a bilayer of HfSSe (Se-Hf-S from the bottom) on ZrS2 in AbC BaC stacking, sites lettered from the bottom, anions in capitals, strained to a common lattice by optB86b-vdW (remark: not checked against measurements; sensitive to the choice of valence shells) -> energy relative to AbC AcB stacking 5.41 meV per unit cell, interlayer spacing between the facing atomic planes 3.070 Å
bare, unpassivated (0001) surface of the α polymorph of Al<sub>2</sub>O<sub>3</sub>, surface O atom (bonded to 3 Al, and to Ta of the adsorbate; level with the adsorbate-free surface's top heavy atom; one of 3 alike) beside intact adsorbed TaF5, coverage 0.73 per nm² by HSE06 ΔSCF on r²SCAN+rVV10 geometries (remark: its lab check passed, but had no case like this) -> core-level O 1s binding energy (from the vacuum level of the adsorbate-free surface, calibrated to one measured line) 536.38 eV, core-level O 1s binding-energy shift (relative to the substrate's own line) 1.14 eV
fluorinated (110) face of rutile-phase SnO<sub>2</sub> carrying 9.3 fluorine atoms per square nanometer, reaction Sn* + 4 F* + 3 Al(CH3)3(g) → Sn vacancy + SnF(CH3)3(g) + 3 AlF(CH3)2(g) at a top Sn atom (originally bonded to 5 O and 1 F), 1.29 nm² cell by r²SCAN+rVV10 (remark: this method missed its lab check on which materials etch; sensitive to the slab's thickness) -> overall reaction energy per atom removed 1.60 eV
zinc-blende GaAs (F-43m), Zr on Ga's site, charge 0, spin 1/2, about D2 symmetry, nucleus: Ga with 4 As at 2.45 Å, 8.03 Å from the atom with the most spin, mean of 4 alike by HSE06 hybrid DFT -> net spin on the atom (in its Voronoi cell) 0.001 electrons
a single Ir adatom at an A step (with a square microfacet) of Ni(111) by r²SCAN+rVV10 -> energy at the step's foot relative to the terrace -1.558 eV
the reaction HCOOH* → HCO* + OH* on Mo(321) precovered with 1.2 PhEt per nm², 1.67 nm² cell, PhEt: ethylbenzene by optB88-vdW//rev-vdW-DF2 (remark: the same calculation in rev-vdW-DF2 missed its lab check on clean surfaces' barriers) -> activation barrier from the adsorbed reactant 0.20 eV, reverse activation barrier from the separately adsorbed products 1.96 eV
α-cristobalite SiO2(101) with 4.9 single silanols per nm², band of the B-O stretch of O bonded to B and Si (one mode per cell) at the reacting site after the step O-SiMe3* + BCl3 → O-BCl2* + SiMe3Cl (earlier: SiMe3(NMe2) binds at O-H and loses NMe2 as HNMe2), 1.6 nm² cell by r²SCAN+rVV10 (remark: such values missed their lab check in r2SCAN+rVV10; the product may have lower forms) -> harmonic wavenumber 1424 cm-1, harmonic wavenumber with D in place of H 1424 cm-1
thermal ALD of Ni2Si on Ni-terminated δ-Ni2Si(100) (axes b < a < c) from Ni(iPr-amd)2, then Si2Cl6, then H2, doses: 10 Pa for 2 s then 100 Pa for 10 s then 100 Pa for 10 s, with 5 s purges, iPr-amd: N,N'-diisopropylacetamidinate by a mean-field microkinetic model on optB88-vdW//rev-vdW-DF2 (worse than guessing on published processes) (remark: this model missed its lab check; growth from the precursor alone may be false; the model has no sink for the precursor's carbon, so any that stays limits growth; unlimited, CVD-like growth from an endless supply of gas, off the film's composition, with solid C favoured) -> net Si growth per cycle (100 °C) 0.013 atoms/nm²
gas-phase dissociative ionization e⁻ + Rh(iPr-amd)(C2H4) → Rh(C2H4) + iPr-amd⁺ (rearranged) + 2 e⁻, iPr-amd: N,N'-diisopropylacetamidinato by r²SCAN-D4//ωB97X-D3(BJ) (remark: not checked against measurements) -> thermochemical threshold energy at 0 K 8.93 eV
TiN (Fm-3m), vacancy-mediated Ni diffusion, on Ti's site, paired with a vacancy of Ti by optB86b-vdW on r²SCAN geometries (remark: not checked against measurements; activation energies built on it missed their lab check) -> top of the highest hop in which the guest moves (above the lowest guest-vacancy pair) 0.12 eV
Ta4N5 (I4/m), dissolved Os, rich limits set by the pure elements or spontaneous vacancies, ignoring other compounds by PBEsol on r²SCAN geometries (remark: not checked against measurements) -> equilibrium activation energy of diffusion as an interstitial, from its most stable site (Ta-rich) 5.80 eV, equilibrium activation energy of diffusion as an interstitial, from its most stable site (N-rich) 6.99 eV
near-interface O vacancy complexed with 2 H atoms at a-Al<sub>2</sub>O<sub>3</sub>/β-Ga<sub>2</sub>O<sub>3</sub>(-201), 3.3 Å into the β-Ga2O3 from interface 1 by TASK (remark: one site in one model; the passivant doesn't stay bonded at the defect; includes a wider rearrangement of the stack; its depth differs with its charge; the same calculation in HSE06 missed its lab check) -> transition level above valence band of β-Ga2O3 (+4/+2) 0.75 eV
Ir(111) (clean), band of the Ir-F stretch of F bonded to Ir (one mode per cell) at the reacting site before the step F* + SiF3* → SiF4 (earlier: SiF4 dissociates at its bond to F), 1.0 nm² cell by rev-vdW-DF2 (remark: such values missed their lab check in r2SCAN+rVV10) -> harmonic wavenumber 520 cm-1
the aqueous equilibrium [Ce(H2O)8]³⁺ + P2O7⁴⁻ ⇌ [Ce(P2O7)(H2O)6]⁻ + 2 H2O, ligand, in any protonation state: pyrophosphate by r²SCAN-D4/SMD//B3LYP-D4 with no outer waters (remark: the same calculation in ωB97M-V/SMD missed its lab check; the method's mean absolute error on like measurements is 10.1 log units; Ce's f orbital was held fixed, which can move it by several kJ/mol) -> log10 of the binding constant at 25 °C 32.3
initially clean Nb(110) after adsorption of 19.6 O atoms per nm², reaction H2O(g) → O(surface) + H2(g), 0.92 nm² cell by RPBE//r²SCAN+rVV10 (remark: r2SCAN+rVV10 missed its lab check; a rebuilt layer, which a real surface needn't reach) -> mean reaction energy (from zero up to this coverage) -1.62 eV
[Hg(C<sub>2</sub>H<sub>7</sub>NO)(H<sub>2</sub>O)<sub>3</sub>]²⁺ = [Hg(C<sub>2</sub>H<sub>7</sub>NO)(OH)]⁺ + 2 H<sub>2</sub>O + H⁺ (aqueous), ligand, in any protonation state: ethanolamine by LC-ωPBE-D3(BJ)/SMD//B3LYP-D4 with no outer waters and a literature proton hydration energy (remark: the same calculation in ωB97M-V/SMD missed its lab check; the method's mean absolute error on like measurements is 4.1 log units) -> pKa at 25 °C -4.1